Relaxed structures from a DFT study of Mg on Hf's site in a stack of amorphous HfO2 between Ru(0001) electrodes

They can include metastable forms and reference structures, such as a clean host or a free molecule. Learned potentials proposed many of the starting structures, and made any amorphous part.

A periodic cell (Hf42MgO86Ru75), relaxed in r2SCAN:
204
Lattice="9.7515 0 0 0.3751 9.7442 0 0.8912 0.2495 27.3937" pbc="T T T"
Ru 9.441 0.289 0.024
Ru 7.537 2.239 0.036
Ru 5.722 4.127 0.007
Ru 9.049 7.355 0.003
Ru 1.911 8.091 0
Ru 2.281 0.926 0.057
Ru 0.381 2.79 0.118
Ru 8.279 4.76 0.056
Ru 3.802 0.447 2.046
Ru 6.414 1.101 2.017
Ru 4.543 3.06 2.027
Ru 2.676 5.027 1.989
Ru 5.283 5.675 2.005
Ru 7.91 6.299 2.031
Ru 0.798 6.941 2.021
Ru 3.431 7.597 2.003
Ru 6.056 8.254 1.992
Ru 8.659 8.89 2.045
Ru 9.042 1.744 2.118
Ru 1.919 2.405 2.139
Ru 7.17 3.691 2.114
Ru 9.804 4.364 2.116
Ru 1.55 9.546 2.056
Ru 9.41 0.22 4.2
Ru 2.313 0.866 4.192
Ru 4.924 1.534 4.178
Ru 7.536 2.169 4.205
Ru 0.412 2.838 4.208
Ru 3.056 3.526 4.194
Ru 5.653 4.159 4.171
Ru 8.299 4.793 4.203
Ru 1.201 5.45 4.189
Ru 3.795 6.08 4.187
Ru 6.414 6.736 4.183
Ru 9.055 7.387 4.196
Ru 1.924 8.023 4.195
Ru 4.551 8.681 4.174
Ru 7.165 9.325 4.174
Ru 3.783 0.433 6.347
Ru 6.411 1.096 6.318
Ru 9.033 1.739 6.34
Ru 1.922 2.378 6.268
Ru 7.133 3.693 6.318
Ru 9.799 4.366 6.329
Ru 7.924 6.271 6.317
Ru 0.794 6.948 6.349
Ru 3.423 7.591 6.337
Ru 6.028 8.23 6.323
Ru 8.666 8.884 6.349
Ru 1.538 9.538 6.338
Ru 4.547 3.065 6.351
Ru 2.681 4.998 6.383
Ru 5.299 5.644 6.38
Ru 0.487 2.835 8.3
Ru 9.427 0.206 8.445
Ru 2.295 0.861 8.407
Ru 4.976 1.558 8.395
Ru 7.459 2.18 8.364
Ru 3.042 3.417 8.376
Ru 5.657 4.133 8.395
Ru 8.315 4.64 8.39
Ru 1.187 5.474 8.449
Ru 6.464 6.75 8.433
Ru 9.006 7.356 8.401
Ru 1.926 8.061 8.373
Ru 4.505 8.646 8.38
Ru 7.097 9.373 8.353
Ru 3.804 6.087 8.513
O 1.773 2.405 9.972
O 6.43 0.537 10.237
O 7.73 7.189 10.226
O 8.781 3.609 10.354
O 9.277 0.387 10.639
O 1.24 5.431 10.591
O 3.688 6.064 10.82
Hf 8.927 5.613 10.977
Hf 5.662 6.416 11.129
Hf 2.041 7.426 11.067
Hf 2.919 3.948 11.207
Hf 8.078 9.028 11.223
Mg 4.465 0.387 11.341
Hf 9.856 2.22 11.259
O 4.079 2.335 11.618
O 7.015 5.131 11.691
O 5.976 8.289 11.709
O 2.949 9.13 11.723
O 9.754 7.51 11.799
O 1.334 3.405 12.319
O 3.684 4.428 12.949
O 9.187 5.144 12.938
O 2.251 7.005 13.12
O 9.343 1.806 13.225
O 7.805 9.536 13.175
O 4.627 0.38 13.398
O 5.485 6.288 13.354
Hf 4.467 2.54 13.719
O 6.342 3.132 13.66
Hf 7.297 4.842 13.84
Hf 6.145 8.282 13.8
Hf 2.858 9.414 13.781
O 2.38 1.662 13.889
Hf 10.013 6.755 13.885
O 7.869 7.073 14.174
Hf 0.939 3.033 14.366
Hf 3.625 5.977 14.361
O 10.537 8.816 14.381
O 1.537 5.095 14.608
O 4.236 8.074 14.592
Hf 8.514 0.676 14.741
O 8.851 3.814 15.115
O 4.242 4.291 15.307
O 4.448 1.681 15.711
O 6.915 5.243 15.785
O 6.386 8.601 15.847
O 9.993 1.537 15.904
O 9.675 6.626 15.942
O 2.702 9.564 15.907
O 7.371 1.629 16.1
O 2.681 6.845 16.184
O 1.975 3.188 16.265
O 8.886 9.011 16.335
Hf 4.665 9.541 16.47
Hf 7.588 7.031 16.587
Hf 1.155 8.421 16.562
Hf 1.421 5.191 16.693
Hf 7.905 3.6 16.894
Hf 4.079 3.229 16.979
O 5.369 6.584 17.705
Hf 7.542 0.359 17.831
Hf 0.99 2.02 17.768
O 5.937 3.616 17.789
O 9.929 4.016 17.853
O 3.126 4.849 17.864
O 5.565 0.674 17.962
O 7.955 5.464 18.025
O 1.13 6.779 18.108
O 3.028 1.85 18.245
O 3.887 8.866 18.176
O 1.027 9.706 18.168
O 8.476 2.103 18.422
Hf 3.395 6.872 18.386
O 7.625 8.136 18.381
Hf 6.061 5.262 19.023
Hf 4.336 0.793 19.603
Hf 9.549 5.611 19.622
O 8.669 9.837 19.979
O 4.304 6.039 20.073
O 2.484 7.627 20.064
O 1.514 4.872 20.247
Hf 1.068 9.059 20.185
O 7.365 6.253 20.3
O 10.408 1.623 20.413
O 8.543 4.04 20.439
O 5.545 8.729 20.375
O 9.548 7.5 20.451
O 6.139 1.441 20.614
Hf 7.515 8.248 20.57
Hf 8.345 2.08 20.735
O 5.749 4.108 20.687
O 3.598 2.545 20.85
O 3.226 9.781 20.791
Hf 3.118 4.607 21.279
Hf 4.044 7.784 21.404
Hf 2.014 1.475 22.045
Hf 7.091 5.093 22.002
Hf 5.318 2.485 22.162
O 1.234 9.308 22.215
O 5.792 6.784 22.26
O 7.308 3.072 22.448
O 2.878 6.291 22.435
O 8.926 5.72 22.59
O 8.833 1.295 22.696
O 1.939 3.477 22.685
O 7.696 8.555 22.674
O 4.651 4.246 22.942
O 3.974 1.201 22.967
O 4.07 8.376 23.388
Hf 9.4 9.123 23.512
O 1.713 1.301 24.141
O 6.923 5.313 24.132
Hf 6.12 7.454 24.138
O 10.332 7.47 24.225
Hf 7.962 2.232 24.303
Hf 2.601 6.951 24.305
O 5.962 2.368 24.41
Hf 9.098 5.812 24.509
O 9.321 3.676 24.562
Hf 3.56 0.291 24.718
Hf 1.614 3.268 24.681
Hf 5.26 4.278 24.889
O 8.424 0.432 25.139
O 1.607 5.34 25.071
O 4.545 6.298 25.058
O 7.86 7.357 25.229
O 3.521 3.391 25.332
O 5.67 9.114 25.264
O 2.643 8.638 25.412
Ru 5.836 1.838 27.348
Ru 1.983 5.632 27.31
Ru 4.678 6.32 27.281
Ru 7.389 6.986 27.292
Ru 5.468 8.979 27.329
Ru 8.119 9.646 27.306
Ru 3.859 3.69 27.389

A periodic cell (Hf42MgO86Ru75), relaxed in r2SCAN:
204
Lattice="9.7515 0 0 0.3751 9.7442 0 0.8912 0.2495 27.3937" pbc="T T T"
Ru 9.47 0.261 0.039
Ru 7.568 2.212 0.048
Ru 5.755 4.099 0.015
Ru 9.078 7.326 0.021
Ru 1.939 8.064 0.009
Ru 2.318 0.898 0.064
Ru 0.41 2.763 0.122
Ru 8.311 4.735 0.058
Ru 6.447 1.075 2.037
Ru 4.575 3.032 2.039
Ru 2.709 5 1.996
Ru 5.316 5.65 2.013
Ru 7.942 6.271 2.042
Ru 0.831 6.914 2.034
Ru 3.463 7.571 2.013
Ru 6.089 8.225 2.003
Ru 3.835 0.42 2.056
Ru 9.075 1.717 2.13
Ru 1.952 2.377 2.146
Ru 7.207 3.661 2.126
Ru 9.837 4.337 2.12
Ru 8.693 8.863 2.06
Ru 1.584 9.519 2.069
Ru 9.443 0.193 4.216
Ru 2.346 0.84 4.204
Ru 4.961 1.504 4.192
Ru 7.571 2.138 4.221
Ru 0.448 2.81 4.219
Ru 3.086 3.499 4.202
Ru 5.69 4.132 4.18
Ru 8.335 4.765 4.212
Ru 1.236 5.422 4.201
Ru 3.83 6.052 4.197
Ru 6.45 6.71 4.194
Ru 9.088 7.36 4.209
Ru 1.959 7.996 4.207
Ru 4.588 8.653 4.19
Ru 7.2 9.297 4.188
Ru 6.449 1.058 6.35
Ru 1.956 2.347 6.286
Ru 7.17 3.658 6.329
Ru 9.834 4.333 6.341
Ru 7.962 6.243 6.33
Ru 6.068 8.208 6.344
Ru 3.816 0.4 6.355
Ru 9.071 1.707 6.358
Ru 4.582 3.034 6.356
Ru 2.715 4.968 6.389
Ru 5.335 5.615 6.382
Ru 0.828 6.917 6.361
Ru 3.462 7.561 6.35
Ru 8.699 8.86 6.372
Ru 1.569 9.511 6.353
Ru 0.517 2.803 8.327
Ru 2.327 0.828 8.428
Ru 4.998 1.541 8.397
Ru 7.494 2.156 8.387
Ru 3.079 3.387 8.378
Ru 5.695 4.093 8.396
Ru 8.351 4.619 8.396
Ru 6.512 6.724 8.426
Ru 9.043 7.318 8.409
Ru 1.971 8.032 8.375
Ru 4.542 8.618 8.399
Ru 7.146 9.346 8.4
Ru 9.453 0.161 8.486
Ru 1.225 5.435 8.462
Ru 3.844 6.048 8.521
O 1.782 2.318 9.992
O 6.54 0.328 10.309
O 8.816 3.562 10.322
O 7.733 7.115 10.272
O 1.295 5.346 10.591
O 9.262 0.281 10.747
O 3.756 5.958 10.799
Hf 8.971 5.557 11.01
Hf 2.173 7.38 11.01
Hf 5.721 6.396 11.138
Hf 2.924 3.862 11.214
Hf 9.816 2.136 11.266
Mg 4.574 0.323 11.399
Hf 8.122 8.842 11.47
O 7.035 5.005 11.646
O 4.133 2.277 11.659
O 9.945 7.443 11.662
O 3.021 9.097 11.701
O 5.938 8.278 11.786
O 1.323 3.305 12.295
O 3.576 4.344 13.013
O 9.246 5.017 12.971
O 2.289 7.059 13.15
O 5.372 6.199 13.178
O 7.999 7.205 13.188
O 9.24 1.875 13.286
O 7.673 9.66 13.307
O 4.548 0.33 13.501
Hf 7.264 4.898 13.75
Hf 4.438 2.525 13.752
O 6.291 3.201 13.755
Hf 10.056 6.779 13.771
Hf 2.931 9.39 13.754
O 2.312 1.652 13.912
Hf 6.2 8.113 13.887
Hf 0.891 3.049 14.346
Hf 3.626 5.95 14.374
O 10.459 8.856 14.384
O 1.521 5.105 14.608
O 4.287 7.981 14.68
Hf 8.452 0.686 14.786
O 6.762 6.234 15.214
O 8.678 4.002 15.262
O 4.296 4.346 15.361
O 4.403 1.723 15.738
O 9.579 6.706 15.801
O 9.919 1.649 15.945
O 6.497 8.779 15.86
O 2.708 9.559 15.872
O 7.338 1.631 16.183
O 2.6 6.854 16.211
O 1.961 3.219 16.267
Hf 4.689 9.563 16.441
Hf 1.157 8.44 16.524
O 8.893 9.031 16.463
Hf 1.334 5.208 16.682
Hf 7.645 7.162 16.726
Hf 4.053 3.267 16.996
Hf 7.978 3.454 17.043
O 5.973 3.652 17.722
O 5.339 6.584 17.689
Hf 1.026 2.012 17.801
Hf 7.48 0.362 17.915
O 9.942 4 17.94
O 3.066 4.876 17.869
O 7.883 5.452 17.858
O 5.524 0.747 17.975
O 0.981 6.747 18.095
O 3.918 8.872 18.149
O 1.101 9.7 18.176
O 3.027 1.889 18.279
Hf 3.382 6.893 18.358
O 8.531 2.034 18.475
O 7.51 8.188 18.501
Hf 6.052 5.281 18.992
Hf 4.338 0.815 19.626
Hf 9.616 5.588 19.688
O 2.46 7.629 20.031
O 4.318 6.095 20.052
O 8.664 9.816 20.053
O 7.377 6.222 20.243
Hf 1.052 9.07 20.199
O 1.552 4.873 20.322
O 10.423 1.63 20.433
O 8.475 4.014 20.367
O 5.555 8.788 20.416
O 9.541 7.495 20.479
O 6.17 1.483 20.614
O 5.654 4.13 20.661
Hf 7.498 8.197 20.673
Hf 8.362 2.06 20.789
O 3.216 9.775 20.785
O 3.621 2.513 20.879
Hf 3.236 4.602 21.281
Hf 4.035 7.811 21.384
Hf 7.064 5.075 21.972
Hf 2.035 1.48 22.063
Hf 5.341 2.459 22.202
O 5.886 6.858 22.201
O 1.259 9.316 22.225
O 7.33 3.072 22.448
O 2.952 6.278 22.424
O 8.917 5.695 22.513
O 8.876 1.308 22.735
O 2.022 3.477 22.708
O 7.73 8.595 22.749
O 4.742 4.26 22.936
O 4.002 1.177 22.989
O 4.094 8.361 23.382
Hf 9.457 9.137 23.56
O 6.957 5.341 24.099
O 10.377 7.43 24.131
Hf 6.179 7.47 24.13
O 1.738 1.297 24.157
Hf 8.001 2.243 24.342
Hf 2.651 6.923 24.301
O 6 2.37 24.411
Hf 9.129 5.806 24.445
O 9.365 3.693 24.517
Hf 3.566 0.259 24.737
Hf 1.659 3.27 24.704
Hf 5.327 4.292 24.927
O 1.631 5.341 25.079
O 4.596 6.298 25.052
O 8.484 0.448 25.181
O 7.921 7.354 25.223
O 3.571 3.435 25.319
O 5.694 9.099 25.269
O 2.643 8.606 25.409
Ru 2.016 5.613 27.322
Ru 4.711 6.3 27.289
Ru 7.424 6.961 27.297
Ru 5.499 8.954 27.34
Ru 8.151 9.619 27.327
Ru 5.863 1.81 27.363
Ru 3.888 3.666 27.391

A periodic cell (Hf42MgO86Ru75), relaxed in r2SCAN:
204
Lattice="9.7515 0 0 0.3751 9.7442 0 0.8912 0.2495 27.3937" pbc="T T T"
Ru 9.364 0.428 0.011
Ru 2.205 1.065 0.022
Ru 7.48 2.393 0.025
Ru 5.662 4.271 0.011
Ru 8.98 7.499 0.005
Ru 0.314 2.937 0.104
Ru 8.215 4.9 0.065
Ru 3.728 0.6 2.027
Ru 6.349 1.249 2.013
Ru 4.472 3.21 2.013
Ru 2.6 5.177 1.987
Ru 5.216 5.833 1.999
Ru 7.844 6.456 2.032
Ru 0.73 7.096 2.007
Ru 3.363 7.751 1.988
Ru 5.989 8.412 1.986
Ru 8.593 9.05 2.041
Ru 1.481 9.702 2.034
Ru 8.98 1.895 2.104
Ru 1.846 2.553 2.129
Ru 7.099 3.845 2.127
Ru 9.734 4.515 2.111
Ru 9.345 0.383 4.212
Ru 2.229 1.04 4.195
Ru 4.854 1.684 4.168
Ru 7.469 2.315 4.185
Ru 0.343 2.991 4.213
Ru 2.961 3.685 4.174
Ru 5.575 4.332 4.156
Ru 8.224 4.963 4.183
Ru 1.119 5.616 4.191
Ru 3.717 6.255 4.152
Ru 6.33 6.909 4.175
Ru 8.989 7.563 4.188
Ru 1.853 8.2 4.187
Ru 4.477 8.853 4.173
Ru 7.09 9.497 4.18
Ru 4.468 3.216 6.229
Ru 6.33 1.277 6.346
Ru 1.823 2.573 6.34
Ru 7.063 3.865 6.273
Ru 9.718 4.53 6.309
Ru 2.597 5.194 6.336
Ru 7.839 6.469 6.263
Ru 3.333 7.78 6.322
Ru 5.945 8.422 6.333
Ru 3.704 0.62 6.359
Ru 8.971 1.903 6.35
Ru 5.218 5.826 6.36
Ru 0.715 7.135 6.354
Ru 8.579 9.075 6.368
Ru 1.457 9.729 6.357
Ru 2.991 3.672 8.294
Ru 8.16 4.958 8.258
Ru 4.829 1.775 8.393
Ru 7.472 2.375 8.358
Ru 10.012 3.034 8.386
Ru 5.603 4.32 8.402
Ru 1.101 5.609 8.434
Ru 6.374 6.935 8.417
Ru 8.913 7.5 8.39
Ru 1.857 8.226 8.384
Ru 4.413 8.85 8.377
Ru 6.99 9.572 8.403
Ru 9.335 0.366 8.471
Ru 2.22 1.116 8.478
Ru 3.708 6.302 8.466
O 4.412 3.357 9.823
O 7.712 7.001 10.259
O 6.352 0.3 10.414
O 9.178 3.267 10.396
O 9.214 0.216 10.631
O 2.305 1.898 10.552
O 1.25 5.337 10.569
O 3.687 6.012 10.738
Hf 8.935 5.327 10.921
Hf 5.7 6.115 11.04
Hf 1.989 7.313 11.034
Hf 2.779 3.944 11.113
Hf 8.066 8.844 11.246
Mg 4.832 9.638 11.208
Hf 0.449 1.842 11.319
O 7.05 4.819 11.65
O 9.75 7.323 11.807
O 5.932 7.972 11.75
O 2.849 8.974 11.797
O 1.332 3.361 12.4
O 3.936 3.95 12.713
O 9.173 4.982 12.935
O 2.253 6.555 12.963
O 4.636 0.358 13.201
O 7.814 9.334 13.231
O 9.58 1.476 13.267
O 5.557 5.976 13.398
O 6.499 2.845 13.709
Hf 7.323 4.642 13.821
Hf 6.194 8.027 13.781
Hf 2.905 9.368 13.806
O 2.53 1.611 13.922
Hf 4.607 2.348 13.892
Hf 10.057 6.557 13.85
O 7.886 6.88 14.211
Hf 3.641 5.802 14.278
O 4.216 7.879 14.315
Hf 0.994 2.878 14.403
O 0.943 8.572 14.365
O 1.582 4.91 14.633
Hf 8.521 0.568 14.756
O 8.892 3.582 15.11
O 4.244 4.075 15.24
O 4.565 1.527 15.784
O 6.971 5.05 15.793
O 6.334 8.396 15.829
O 10.063 1.331 15.949
O 9.728 6.463 15.937
O 2.842 9.392 15.92
O 7.411 1.49 16.143
O 2.79 6.675 16.099
O 2.012 3.047 16.322
O 8.912 8.855 16.268
Hf 1.211 8.288 16.514
Hf 7.622 6.876 16.579
Hf 4.767 9.415 16.598
Hf 1.486 5.074 16.697
Hf 7.94 3.469 16.904
Hf 4.101 3.12 17.018
O 5.422 6.485 17.695
Hf 1.015 1.899 17.837
O 5.96 3.493 17.808
Hf 7.667 0.212 17.856
O 9.974 3.926 17.866
O 3.206 4.743 17.872
O 5.678 0.529 18.034
O 7.987 5.337 18.031
O 1.252 6.716 18.051
O 1.01 9.575 18.147
O 3.104 1.718 18.256
O 3.938 8.756 18.253
O 8.528 2.005 18.438
Hf 3.439 6.774 18.408
O 7.714 8.001 18.361
Hf 6.096 5.161 19.027
Hf 9.564 5.491 19.625
Hf 4.421 0.741 19.665
O 8.689 9.746 20.001
O 4.36 5.979 20.081
O 2.522 7.552 20.083
O 1.57 4.821 20.21
Hf 1.103 8.964 20.184
O 0.713 1.545 20.334
O 7.395 6.151 20.299
O 9.592 7.4 20.417
O 5.614 8.681 20.39
O 8.605 3.943 20.466
Hf 7.559 8.136 20.612
O 6.189 1.403 20.676
O 5.796 4.033 20.69
Hf 8.355 2 20.769
O 3.292 9.726 20.816
O 3.64 2.503 20.854
Hf 3.148 4.565 21.29
Hf 4.089 7.747 21.413
Hf 2.028 1.439 22.028
Hf 7.08 5.053 22.04
Hf 5.339 2.461 22.209
O 1.256 9.28 22.191
O 5.86 6.8 22.256
O 2.921 6.253 22.435
O 7.324 3.034 22.488
O 8.91 5.693 22.587
O 8.915 1.314 22.706
O 1.963 3.451 22.66
O 7.754 8.569 22.658
O 4.726 4.256 22.93
O 3.971 1.2 22.99
O 4.083 8.364 23.375
Hf 9.434 9.137 23.523
O 1.701 1.299 24.126
O 6.931 5.333 24.16
Hf 6.129 7.466 24.16
O 10.343 7.459 24.158
Hf 7.977 2.236 24.347
Hf 2.606 6.939 24.295
O 5.966 2.381 24.457
O 9.333 3.685 24.53
Hf 9.109 5.825 24.515
Hf 3.535 0.282 24.73
Hf 1.61 3.269 24.664
Hf 5.279 4.298 24.924
O 8.429 0.429 25.145
O 1.575 5.354 25.056
O 4.55 6.326 25.051
O 7.882 7.407 25.213
O 3.502 3.484 25.316
O 5.665 9.143 25.251
O 2.61 8.638 25.378
Ru 5.778 1.973 27.342
Ru 1.917 5.768 27.307
Ru 4.619 6.443 27.276
Ru 7.334 7.126 27.289
Ru 5.415 9.107 27.319
Ru 8.062 9.786 27.301
Ru 3.797 3.831 27.381
Ru 2.738 8.47 27.378

A periodic cell (Hf43O86Ru75), relaxed in r2SCAN:
204
Lattice="9.7515 0 0 0.3751 9.7442 0 0.8912 0.2495 27.3937" pbc="T T T"
Ru 9.422 0.337 0.02
Ru 2.266 0.97 0.043
Ru 7.521 2.293 0.031
Ru 5.71 4.18 0.008
Ru 9.032 7.407 0.005
Ru 0.361 2.841 0.11
Ru 8.264 4.815 0.06
Ru 3.785 0.5 2.038
Ru 6.395 1.156 2.017
Ru 4.525 3.113 2.022
Ru 2.659 5.082 1.982
Ru 5.268 5.734 2.003
Ru 7.894 6.357 2.036
Ru 0.782 6.996 2.016
Ru 3.415 7.652 1.997
Ru 6.038 8.31 1.99
Ru 8.643 8.947 2.044
Ru 1.534 9.601 2.049
Ru 9.024 1.796 2.113
Ru 1.9 2.457 2.13
Ru 7.155 3.746 2.117
Ru 9.787 4.42 2.11
Ru 9.391 0.276 4.2
Ru 2.292 0.926 4.191
Ru 4.907 1.591 4.176
Ru 7.518 2.222 4.198
Ru 0.395 2.897 4.198
Ru 3.03 3.587 4.181
Ru 5.633 4.224 4.162
Ru 8.284 4.857 4.196
Ru 1.183 5.512 4.187
Ru 3.776 6.143 4.181
Ru 6.397 6.801 4.181
Ru 9.039 7.449 4.193
Ru 1.907 8.084 4.197
Ru 4.534 8.74 4.175
Ru 7.147 9.386 4.178
Ru 3.762 0.494 6.338
Ru 6.395 1.16 6.327
Ru 9.016 1.804 6.333
Ru 1.897 2.449 6.267
Ru 4.519 3.138 6.319
Ru 7.115 3.756 6.294
Ru 9.777 4.426 6.322
Ru 7.91 6.337 6.315
Ru 3.401 7.66 6.333
Ru 6.005 8.309 6.333
Ru 1.515 9.604 6.336
Ru 2.657 5.064 6.372
Ru 5.28 5.717 6.369
Ru 0.774 7.016 6.359
Ru 8.639 8.952 6.361
Ru 7.452 2.271 8.35
Ru 0.452 2.896 8.304
Ru 9.402 0.272 8.448
Ru 2.287 0.932 8.409
Ru 4.93 1.664 8.357
Ru 3.028 3.497 8.365
Ru 5.635 4.195 8.38
Ru 8.277 4.742 8.367
Ru 6.443 6.814 8.427
Ru 8.99 7.419 8.41
Ru 1.903 8.129 8.39
Ru 4.486 8.743 8.415
Ru 7.06 9.461 8.399
Ru 1.161 5.529 8.451
Ru 3.779 6.149 8.489
O 1.748 2.44 9.989
O 7.735 7.205 10.25
O 6.431 0.483 10.449
O 8.75 3.588 10.375
O 1.243 5.42 10.635
O 9.335 0.365 10.671
O 3.669 6.069 10.835
Hf 8.9 5.592 10.957
Hf 5.661 6.372 10.993
Hf 2.04 7.392 11.011
Hf 4.481 0.331 11.222
Hf 2.859 3.989 11.168
Hf 9.848 2.221 11.265
Hf 8.191 8.981 11.256
O 4.046 2.259 11.562
O 6.993 5.142 11.703
O 5.916 8.193 11.749
O 3.027 9.114 11.744
O 9.776 7.475 11.82
O 1.345 3.372 12.345
O 3.726 4.387 12.894
O 9.172 5.104 12.927
O 2.264 7.016 13.145
O 4.834 0.43 13.231
O 9.361 1.742 13.24
O 7.862 9.424 13.207
O 5.525 6.223 13.501
O 6.353 3.088 13.635
Hf 4.484 2.522 13.728
Hf 7.286 4.815 13.841
Hf 6.2 8.204 13.817
Hf 2.7 9.31 13.846
O 2.401 1.561 13.866
Hf 10.026 6.668 13.894
O 7.894 7.004 14.222
Hf 3.65 5.937 14.342
Hf 0.954 2.961 14.381
O 10.51 8.755 14.399
O 4.244 8.159 14.536
O 1.552 5.03 14.592
Hf 8.507 0.645 14.768
O 8.88 3.756 15.115
O 4.226 4.198 15.266
O 4.45 1.604 15.665
O 6.932 5.159 15.806
O 9.997 1.481 15.919
O 6.372 8.531 15.858
O 2.669 9.498 15.933
O 9.699 6.563 15.959
O 7.362 1.587 16.112
O 2.729 6.782 16.148
O 1.987 3.122 16.267
O 8.881 8.963 16.35
Hf 4.652 9.478 16.469
Hf 7.566 6.963 16.617
Hf 1.13 8.342 16.611
Hf 1.456 5.132 16.685
Hf 7.926 3.548 16.893
Hf 4.096 3.156 16.971
O 5.413 6.535 17.692
Hf 0.992 1.966 17.798
O 5.944 3.554 17.785
O 3.172 4.792 17.84
Hf 7.542 0.305 17.858
O 9.959 3.973 17.859
O 5.562 0.626 17.952
O 7.974 5.4 18.037
O 1.189 6.736 18.093
O 3.045 1.793 18.234
O 3.89 8.801 18.169
O 1.019 9.651 18.185
O 8.495 2.052 18.42
Hf 3.423 6.819 18.392
O 7.64 8.082 18.392
Hf 6.075 5.198 19.027
Hf 4.36 0.766 19.62
Hf 9.557 5.542 19.637
O 8.664 9.79 19.995
O 4.333 6 20.068
O 2.505 7.588 20.067
O 1.546 4.837 20.229
Hf 1.081 9.01 20.203
O 7.374 6.193 20.299
O 10.425 1.585 20.391
O 8.569 3.982 20.448
O 9.562 7.448 20.434
O 5.564 8.702 20.361
O 6.149 1.415 20.622
Hf 7.523 8.183 20.599
O 5.771 4.057 20.681
Hf 8.353 2.031 20.759
O 3.615 2.514 20.847
O 3.246 9.75 20.796
Hf 3.134 4.575 21.291
Hf 4.064 7.761 21.408
Hf 2.022 1.454 22.045
Hf 7.079 5.061 22.02
Hf 5.329 2.458 22.18
O 5.83 6.794 22.248
O 1.244 9.287 22.215
O 2.905 6.264 22.432
O 7.316 3.038 22.461
O 8.916 5.695 22.575
O 8.867 1.286 22.708
O 1.96 3.457 22.679
O 7.715 8.56 22.672
O 4.708 4.244 22.927
O 3.975 1.189 22.976
O 4.076 8.362 23.378
Hf 9.411 9.114 23.529
O 1.713 1.293 24.137
O 6.934 5.317 24.14
Hf 6.134 7.453 24.146
O 10.348 7.449 24.175
Hf 7.972 2.222 24.328
Hf 2.612 6.933 24.302
O 5.967 2.362 24.428
O 9.329 3.67 24.532
Hf 9.111 5.806 24.5
Hf 3.552 0.275 24.727
Hf 1.614 3.257 24.691
Hf 5.282 4.278 24.91
O 8.433 0.42 25.15
O 1.593 5.337 25.06
O 4.558 6.301 25.051
O 7.887 7.377 25.206
O 3.521 3.439 25.316
O 5.674 9.116 25.253
O 2.632 8.627 25.396
Ru 5.823 1.888 27.34
Ru 1.967 5.678 27.304
Ru 4.667 6.364 27.277
Ru 7.379 7.036 27.286
Ru 5.458 9.024 27.323
Ru 8.108 9.698 27.307
Ru 3.838 3.74 27.382
Ru 2.785 8.385 27.389
